Simulation summary

NbVS3Te (space group P3m1) by DFT (LDA) → ΔE_f -0.96 eV atom⁻¹
Ru5Co (space group P4/mmm) by DFT (PBEsol) → theoretical energy band gap 0.00 eV